Computed values

hexagonal antiperovskite Ba3SbN; GGA-PBE; ΔE_f -0.87 eV per atom